DFT results

- N-site Y substitutional in a freestanding hexagonal BN sheet: r2SCAN+rVV10+SOC (remark: the electrons may not be bound; the same atoms are lower as another defect; the conduction band edge is a weakly bound state; its spin or shape changed in this method; such values missed their lab check) trap depth E_c − E_t (0/−) 1.18 eV
- nitrogen-on-oxygen substitutional defect in amorphous indium-gallium-zinc oxide (In:Ga:Zn molar ratio of 2:2:1), where the host O had bonds of 1.93, 2.09, 2.15 and 2.15 Å to Ga, In, Zn and In, respectively: DFT (r2SCAN) (remark: a learned potential made the glass; not checked against measurements, and a related check on crystals missed; the RPA puts such levels lower in energy; one site in one model) trap depth E_c − E_t (+/−) 0.67 eV